| Compound | System | Theory | Remark | Result |
|---|---|---|---|---|
| Al(CH3)2F* on Al/Ni-terminated NiAl(110) | - | rev-vdW-DF2 | - | shortest bond from adsorbate Al to surface Ni 2.53 Å; shortest bond from adsorbate Al to surface Al 2.98 Å; shortest bond from adsorbate F to surface Al 1.86 Å; longest Al-C bond length within the adsorbate 1.98 Å; Al-F bond length within the adsorbate 1.86 Å |
| AlMe3 adsorbed on bare Ni(100) | coverage 1.04 per nm², intact | r2SCAN+rVV10 | at best metastable, as a reacted form is lower in r2SCAN+rVV10 | shortest bond from adsorbate Al to surface Ni 2.30 Å; shortest bond from adsorbate C to surface Ni 2.05 Å; largest change in Al-C bond length on adsorption 0.220 Å; largest change in C-H bond length on adsorption 0.028 Å |